Relaxed structures from a DFT study of Re on Si's site at the 30° Shockley partial in Si (Fd-3m)

They can include metastable forms and reference structures, such as a clean host or a free molecule. Learned potentials proposed many of the starting structures, and made any amorphous part.

The defect in the perfect supercell (ReSi575, net moment 1 μB), relaxed in r2SCAN:
576
Lattice="20.0042 -18.8602 0 20.0042 18.8602 0 0 0 15.3993" pbc="T T T"
Si 20.007 -16.498 0.003
Si 22.23 -15.714 0.001
Si 15.56 -13.356 0.002
Si 22.229 -13.356 -0.002
Si 17.784 -12.57 0.001
Si 11.112 -10.215 0.003
Si 17.785 -10.213 -0.001
Si 13.336 -9.429 0.002
Si 13.335 -7.072 0.001
Si 8.886 -6.289 0.004
Si 8.889 -3.932 0.003
Si 35.576 -3.923 0.007
Si 4.446 -3.145 0.007
Si 11.113 -3.146 0.001
Si 4.446 -0.787 0.003
Si 11.114 -0.789 -0.001
Si 37.792 -0.779 0.008
Si 0.005 0.005 0.007
Si 6.669 -0.002 0.001
Si 33.346 0.012 0.007
Si 6.67 2.356 -0.001
Si 20.003 2.363 0
Si 33.341 2.366 0.006
Si 22.226 3.146 0
Si 35.566 3.148 0.004
Si 22.223 5.504 0.004
Si 28.895 5.497 0.002
Si 17.773 6.298 0.003
Si 24.447 6.287 0.003
Si 31.117 6.288 0.003
Si 24.444 8.645 0.007
Si 17.771 8.656 0.006
Si 19.997 9.434 0.011
Si 26.669 9.427 0.005
Si 19.999 11.791 0.022
Si 26.666 11.785 0.007
Si 22.222 12.573 0.015
Si 22.227 14.931 0.011
Si 17.79 15.724 0.014
Si 15.59 12.575 0.053
Si 32.279 -6.295 1.804
Si 18.895 -15.713 1.928
Si 18.895 -13.356 1.925
Si 25.565 -13.36 1.92
Si 14.448 -12.572 1.927
Si 21.118 -12.57 1.923
Si 14.449 -10.214 1.926
Si 21.124 -10.213 1.919
Si 27.799 -10.219 1.912
Si 16.673 -9.428 1.924
Si 23.351 -9.429 1.914
Si 9.996 -7.073 1.93
Si 16.674 -7.07 1.922
Si 23.364 -7.072 1.904
Si 30.058 -7.079 1.894
Si 12.222 -6.287 1.927
Si 18.898 -6.282 1.918
Si 25.597 -6.289 1.893
Si 5.555 -3.932 1.932
Si 12.226 -3.93 1.925
Si 18.898 -3.924 1.921
Si 25.586 -3.931 1.904
Si 32.25 -3.944 1.89
Si 7.778 -3.146 1.929
Si 14.449 -3.142 1.922
Si 21.123 -3.139 1.918
Si 27.811 -3.146 1.901
Si 34.466 -3.141 1.929
Si 1.114 -0.784 1.932
Si 7.78 -0.788 1.926
Si 14.449 -0.783 1.921
Si 21.119 -0.781 1.922
Si 27.8 -0.79 1.911
Si 34.459 -0.784 1.929
Si 3.336 0 1.929
Si 10.003 -0.002 1.924
Si 16.67 0.009 1.92
Si 23.343 0.001 1.919
Si 30.032 -0.035 1.893
Si 36.679 0.004 1.931
Si 30.018 2.333 1.911
Si 3.336 2.358 1.926
Si 10.004 2.356 1.922
Si 16.666 2.368 1.92
Si 23.338 2.36 1.925
Si 36.677 2.361 1.929
Si 5.559 3.142 1.923
Si 12.226 3.143 1.921
Si 25.563 3.142 1.922
Si 32.231 3.147 1.928
Si 18.89 3.151 1.926
Si 12.23 5.5 1.918
Si 18.885 5.509 1.929
Si 25.558 5.501 1.928
Si 32.228 5.503 1.928
Si 7.784 6.284 1.918
Si 14.448 6.296 1.92
Si 21.109 6.291 1.93
Si 27.783 6.283 1.928
Si 21.108 8.648 1.936
Si 27.78 8.642 1.931
Si 14.453 8.654 1.922
Si 10.019 9.425 1.905
Si 16.675 9.436 1.942
Si 23.332 9.43 1.934
Si 30.003 9.429 1.929
Si 23.331 11.787 1.942
Si 25.555 12.571 1.935
Si 18.897 14.935 1.94
Si 21.118 15.718 1.936
Si 16.68 11.792 1.977
Si 18.898 12.577 1.953
Si 22.228 -15.717 3.85
Si 22.229 -13.359 3.847
Si 17.783 -12.571 3.85
Si 24.452 -12.574 3.844
Si 17.787 -10.213 3.848
Si 24.459 -10.217 3.841
Si 20.012 -9.427 3.844
Si 26.683 -9.433 3.836
Si 13.337 -7.072 3.85
Si 20.016 -7.07 3.839
Si 26.694 -7.077 3.825
Si 15.562 -6.285 3.847
Si 22.244 -6.285 3.831
Si 28.918 -6.287 3.811
Si 15.563 -3.927 3.847
Si 22.24 -3.927 3.839
Si 28.914 -3.931 3.831
Si 31.138 -3.157 3.822
Si 17.785 -3.137 3.845
Si 24.467 -3.146 3.833
Si 11.114 -0.788 3.849
Si 17.782 -0.777 3.847
Si 24.46 -0.787 3.84
Si 31.13 -0.799 3.836
Si 13.337 0 3.847
Si 20.006 0.007 3.848
Si 26.684 -0.003 3.837
Si 6.669 2.355 3.848
Si 13.337 2.357 3.846
Si 26.677 2.355 3.845
Si 8.891 3.14 3.846
Si 28.905 3.125 3.84
Si 15.557 3.15 3.849
Si 8.894 5.498 3.843
Si 15.555 5.508 3.85
Si 28.899 5.488 3.847
Si 11.115 6.286 3.84
Si 11.122 8.643 3.839
Si 13.343 9.434 3.845
Si 13.339 11.789 3.803
Si 20.005 -16.502 3.852
Si 15.56 -13.357 3.851
Si 11.112 -10.216 3.853
Si 13.336 -9.43 3.851
Si 8.882 -6.289 3.857
Si 8.889 -3.932 3.853
Si 35.565 -3.928 3.862
Si 4.443 -3.146 3.858
Si 11.113 -3.145 3.85
Si 4.445 -0.788 3.854
Si 37.787 -0.785 3.857
Si 0.001 0.001 3.856
Si 6.668 -0.003 3.851
Si 33.347 -0.001 3.852
Si 20 2.367 3.853
Si 33.343 2.357 3.852
Si 22.225 3.147 3.851
Si 35.565 3.145 3.853
Si 22.219 5.506 3.858
Si 17.778 6.293 3.86
Si 24.444 6.287 3.855
Si 31.117 6.287 3.853
Si 17.778 8.65 3.869
Si 24.441 8.645 3.861
Si 20 9.433 3.865
Si 26.666 9.428 3.857
Si 19.995 11.79 3.883
Si 26.659 11.785 3.863
Si 15.557 12.575 3.891
Si 22.218 12.573 3.871
Si 22.224 14.93 3.863
Si 17.783 15.718 3.863
Si 30.025 -7.081 5.736
Si 25.568 -6.286 5.745
Si 18.893 -15.716 5.777
Si 18.893 -13.358 5.774
Si 25.56 -13.363 5.769
Si 14.448 -12.572 5.776
Si 21.116 -12.573 5.771
Si 14.45 -10.215 5.775
Si 21.121 -10.215 5.77
Si 27.79 -10.222 5.764
Si 10 -9.431 5.778
Si 16.674 -9.428 5.772
Si 23.347 -9.431 5.766
Si 10 -7.074 5.778
Si 16.677 -7.07 5.77
Si 23.345 -7.073 5.76
Si 12.225 -6.288 5.775
Si 18.902 -6.283 5.766
Si 32.24 -6.292 5.766
Si 5.552 -3.933 5.783
Si 12.227 -3.93 5.774
Si 18.9 -3.925 5.768
Si 25.573 -3.929 5.763
Si 32.237 -3.938 5.759
Si 7.776 -3.147 5.778
Si 14.45 -3.143 5.772
Si 21.125 -3.141 5.766
Si 27.796 -3.142 5.754
Si 34.456 -3.144 5.787
Si 1.108 -0.788 5.781
Si 7.778 -0.79 5.776
Si 14.45 -0.786 5.772
Si 21.121 -0.783 5.77
Si 27.793 -0.785 5.764
Si 34.453 -0.787 5.781
Si 3.331 -0.003 5.778
Si 10.001 -0.004 5.774
Si 16.67 0.009 5.774
Si 23.345 -0.001 5.767
Si 30.02 -0.015 5.767
Si 36.675 0 5.782
Si 30.014 2.346 5.772
Si 3.333 2.355 5.775
Si 10.002 2.354 5.771
Si 16.666 2.369 5.779
Si 23.34 2.358 5.773
Si 36.675 2.358 5.778
Si 5.555 3.14 5.772
Si 12.224 3.142 5.77
Si 25.564 3.141 5.772
Si 32.233 3.142 5.777
Si 18.888 3.155 5.781
Si 12.225 5.499 5.766
Si 18.88 5.515 5.792
Si 25.56 5.499 5.777
Si 32.23 5.5 5.776
Si 7.779 6.281 5.766
Si 14.443 6.294 5.775
Si 21.106 6.294 5.786
Si 27.785 6.279 5.773
Si 27.782 8.639 5.778
Si 14.444 8.652 5.777
Si 21.1 8.653 5.796
Si 10.008 9.423 5.765
Si 16.664 9.437 5.795
Si 23.326 9.431 5.789
Si 16.642 11.792 5.836
Si 23.309 11.788 5.806
Si 18.868 12.573 5.808
Si 25.541 12.57 5.792
Si 18.884 14.93 5.793
Si 21.109 15.714 5.787
Si 28.865 -6.261 7.613
Si 20.002 -16.505 7.702
Si 22.224 -15.72 7.699
Si 15.56 -13.358 7.701
Si 22.223 -13.362 7.696
Si 17.783 -12.572 7.699
Si 24.445 -12.578 7.692
Si 11.114 -10.216 7.701
Si 17.785 -10.214 7.697
Si 24.455 -10.22 7.694
Si 13.337 -9.429 7.7
Si 20.009 -9.428 7.694
Si 26.682 -9.439 7.691
Si 13.339 -7.072 7.699
Si 20.011 -7.07 7.693
Si 26.659 -7.082 7.68
Si 8.887 -6.29 7.703
Si 15.563 -6.285 7.696
Si 22.236 -6.285 7.688
Si 8.89 -3.932 7.702
Si 15.563 -3.928 7.697
Si 22.236 -3.927 7.692
Si 28.909 -3.911 7.688
Si 35.55 -3.933 7.723
Si 31.144 -3.167 7.697
Si 4.438 -3.15 7.707
Si 11.114 -3.147 7.699
Si 17.787 -3.14 7.694
Si 24.461 -3.144 7.69
Si 4.441 -0.792 7.703
Si 11.115 -0.79 7.697
Si 17.784 -0.782 7.696
Si 24.457 -0.786 7.693
Si 31.13 -0.803 7.698
Si 37.781 -0.789 7.708
Si 6.664 -0.006 7.7
Si 13.337 -0.002 7.696
Si 20.008 0.004 7.696
Si 26.681 -0.003 7.693
Si 33.346 -0.002 7.707
Si 6.665 2.351 7.697
Si 13.336 2.355 7.694
Si 20.003 2.362 7.702
Si 26.676 2.355 7.697
Si 33.342 2.356 7.703
Si 8.888 3.137 7.695
Si 22.227 3.145 7.699
Si 28.9 3.138 7.696
Si 35.564 3.144 7.703
Si 15.552 3.16 7.705
Si 8.888 5.494 7.691
Si 15.54 5.524 7.716
Si 22.223 5.503 7.705
Si 28.896 5.496 7.699
Si 11.11 6.279 7.689
Si 17.763 6.309 7.72
Si 24.447 6.286 7.703
Si 31.118 6.287 7.7
Si 11.135 8.637 7.686
Si 24.444 8.643 7.709
Si 17.75 8.673 7.74
Si 13.344 9.436 7.705
Si 19.979 9.439 7.723
Si 26.669 9.425 7.704
Si 26.667 11.783 7.707
Si 22.175 12.57 7.734
Si 22.217 14.927 7.713
Si 17.77 15.713 7.717
Si 20 18.857 7.706
Si 13.289 11.787 7.758
Si 19.927 11.795 7.765
Si 15.514 12.57 7.771
Si 29.941 -7.098 9.522
Si 18.892 -15.716 9.627
Si 18.893 -13.359 9.624
Si 25.551 -13.367 9.616
Si 14.449 -12.571 9.626
Si 21.116 -12.573 9.622
Si 14.449 -10.214 9.625
Si 21.118 -10.215 9.62
Si 27.778 -10.231 9.629
Si 10.001 -9.431 9.627
Si 16.673 -9.428 9.623
Si 23.342 -9.43 9.617
Si 10.001 -7.074 9.627
Si 16.675 -7.07 9.622
Si 23.344 -7.073 9.615
Si 12.225 -6.287 9.625
Si 18.899 -6.283 9.619
Si 25.568 -6.286 9.61
Si 32.234 -3.974 9.639
Si 5.553 -3.934 9.629
Si 12.227 -3.93 9.624
Si 18.898 -3.926 9.62
Si 25.574 -3.929 9.616
Si 7.777 -3.149 9.626
Si 14.45 -3.143 9.622
Si 21.122 -3.141 9.618
Si 27.798 -3.145 9.62
Si 1.104 -0.792 9.631
Si 7.777 -0.792 9.624
Si 14.45 -0.785 9.622
Si 21.119 -0.783 9.621
Si 27.794 -0.787 9.618
Si 34.451 -0.793 9.634
Si 3.327 -0.008 9.627
Si 10.001 -0.008 9.621
Si 16.671 0.005 9.621
Si 23.343 0.001 9.619
Si 30.018 -0.006 9.619
Si 36.672 -0.001 9.633
Si 9.999 2.348 9.619
Si 3.329 2.351 9.624
Si 16.668 2.364 9.623
Si 23.34 2.359 9.624
Si 30.012 2.353 9.621
Si 36.674 2.357 9.628
Si 5.551 3.134 9.621
Si 12.223 3.133 9.619
Si 25.564 3.142 9.622
Si 32.232 3.146 9.625
Si 18.89 3.151 9.626
Si 12.222 5.489 9.61
Si 18.884 5.51 9.633
Si 25.56 5.5 9.627
Si 32.23 5.503 9.625
Si 7.77 6.27 9.615
Si 14.425 6.325 9.643
Si 21.109 6.291 9.631
Si 27.784 6.283 9.626
Si 21.103 8.649 9.638
Si 27.782 8.641 9.628
Si 9.998 9.408 9.594
Si 23.328 9.429 9.633
Si 23.325 11.787 9.636
Si 25.552 12.569 9.63
Si 18.876 14.925 9.644
Si 21.103 15.708 9.635
Si 32.2 -6.336 9.749
Si 34.452 -3.152 9.654
Si 14.395 8.694 9.674
Si 16.618 9.465 9.667
Si 18.762 12.571 9.703
Si 16.47 11.821 9.8
Si 22.227 -15.717 11.55
Si 22.226 -13.36 11.547
Si 17.784 -12.57 11.549
Si 24.449 -12.578 11.545
Si 17.785 -10.213 11.548
Si 24.447 -10.22 11.543
Si 20.009 -9.427 11.546
Si 26.668 -9.439 11.541
Si 13.338 -7.072 11.55
Si 20.011 -7.07 11.544
Si 26.686 -7.087 11.528
Si 15.562 -6.285 11.547
Si 22.235 -6.284 11.541
Si 28.913 -6.287 11.498
Si 15.562 -3.928 11.547
Si 22.235 -3.927 11.543
Si 28.937 -3.931 11.534
Si 11.114 -3.146 11.549
Si 17.785 -3.14 11.545
Si 24.459 -3.143 11.54
Si 31.158 -3.144 11.548
Si 11.114 -0.789 11.548
Si 17.783 -0.781 11.546
Si 24.456 -0.785 11.543
Si 31.131 -0.789 11.544
Si 6.66 -0.016 11.55
Si 13.337 -0.001 11.547
Si 20.006 0.004 11.546
Si 26.68 -0.001 11.542
Si 6.654 2.337 11.547
Si 13.336 2.356 11.545
Si 20.003 2.362 11.55
Si 26.676 2.357 11.547
Si 8.874 3.108 11.546
Si 22.227 3.145 11.549
Si 28.9 3.138 11.547
Si 15.555 3.152 11.547
Si 8.851 5.456 11.541
Si 15.55 5.512 11.546
Si 11.064 6.213 11.526
Si 11.141 8.549 11.535
Si 20.005 -16.5 11.552
Si 15.561 -13.355 11.551
Si 11.113 -10.215 11.552
Si 13.337 -9.429 11.55
Re 31.285 -7.728 11.564
Si 8.887 -6.289 11.552
Si 8.89 -3.932 11.551
Si 35.572 -3.907 11.592
Si 4.439 -3.152 11.554
Si 4.438 -0.796 11.552
Si 37.787 -0.779 11.559
Si 0 0.003 11.556
Si 33.347 0.009 11.555
Si 33.343 2.364 11.551
Si 35.566 3.148 11.553
Si 22.223 5.503 11.554
Si 28.897 5.497 11.55
Si 17.771 6.3 11.557
Si 24.447 6.286 11.552
Si 31.118 6.287 11.551
Si 24.444 8.644 11.556
Si 17.76 8.66 11.567
Si 19.987 9.434 11.562
Si 26.669 9.427 11.553
Si 13.241 9.526 11.566
Si 19.981 11.791 11.566
Si 26.666 11.785 11.555
Si 22.209 12.571 11.558
Si 22.22 14.927 11.558
Si 17.788 15.725 11.566
Si 15.275 12.626 11.802
Si 32.892 -6.392 12.876
Si 27.792 -10.232 13.448
Si 29.991 -7.12 13.449
Si 32.343 -4.059 13.367
Si 27.801 -3.149 13.449
Si 14.419 8.694 13.439
Si 18.899 -15.708 13.477
Si 18.897 -13.352 13.475
Si 25.557 -13.365 13.471
Si 14.449 -12.571 13.476
Si 21.119 -12.569 13.473
Si 14.449 -10.214 13.475
Si 21.12 -10.212 13.471
Si 10 -9.431 13.477
Si 16.673 -9.427 13.473
Si 23.344 -9.428 13.469
Si 9.999 -7.073 13.477
Si 16.674 -7.07 13.473
Si 23.352 -7.071 13.463
Si 12.224 -6.287 13.475
Si 18.898 -6.283 13.47
Si 25.58 -6.286 13.45
Si 5.554 -3.933 13.48
Si 12.226 -3.93 13.474
Si 18.898 -3.925 13.47
Si 25.577 -3.929 13.46
Si 7.778 -3.147 13.477
Si 14.449 -3.143 13.472
Si 21.122 -3.14 13.468
Si 34.477 -3.085 13.489
Si 1.112 -0.784 13.48
Si 7.779 -0.79 13.475
Si 14.449 -0.785 13.472
Si 21.119 -0.782 13.471
Si 27.796 -0.79 13.463
Si 34.465 -0.746 13.488
Si 3.334 -0.002 13.478
Si 10.003 -0.005 13.474
Si 16.671 0.006 13.471
Si 23.343 0.001 13.469
Si 30.02 -0.007 13.466
Si 36.688 0.018 13.483
Si 3.333 2.356 13.475
Si 10.002 2.352 13.472
Si 16.667 2.365 13.471
Si 23.339 2.359 13.474
Si 30.012 2.352 13.473
Si 36.682 2.371 13.479
Si 5.555 3.137 13.473
Si 12.223 3.146 13.467
Si 25.563 3.142 13.473
Si 32.232 3.146 13.476
Si 18.89 3.15 13.475
Si 12.223 5.507 13.461
Si 18.885 5.509 13.479
Si 25.56 5.5 13.477
Si 32.23 5.503 13.476
Si 7.777 6.271 13.468
Si 14.437 6.326 13.453
Si 21.11 6.29 13.479
Si 27.784 6.283 13.476
Si 21.107 8.648 13.483
Si 27.782 8.642 13.478
Si 10.028 9.384 13.472
Si 23.331 9.43 13.481
Si 16.652 9.458 13.489
Si 16.673 11.817 13.519
Si 23.326 11.787 13.483
Si 18.895 12.583 13.495
Si 25.552 12.57 13.48
Si 18.898 14.938 13.489
Si 21.119 15.72 13.485
Si 13.382 11.803 15.202
Si 31.196 -3.224 15.31
Si 24.453 -12.573 15.396
Si 24.464 -10.215 15.388
Si 20.009 -9.426 15.396
Si 26.696 -9.438 15.38
Si 20.013 -7.069 15.393
Si 26.715 -7.082 15.355
Si 15.56 -6.285 15.398
Si 22.239 -6.284 15.388
Si 28.95 -6.26 15.383
Si 15.562 -3.928 15.397
Si 22.237 -3.926 15.391
Si 28.94 -3.91 15.365
Si 17.785 -3.139 15.395
Si 24.462 -3.144 15.386
Si 17.783 -0.781 15.396
Si 24.457 -0.785 15.393
Si 31.15 -0.842 15.359
Si 13.336 0.002 15.395
Si 20.006 0.005 15.396
Si 26.682 -0.004 15.389
Si 13.336 2.361 15.393
Si 26.676 2.355 15.396
Si 8.893 3.142 15.396
Si 28.9 3.138 15.397
Si 15.554 3.159 15.392
Si 8.898 5.5 15.394
Si 15.546 5.521 15.383
Si 11.121 6.287 15.392
Si 11.157 8.644 15.394
Si 13.369 9.454 15.389
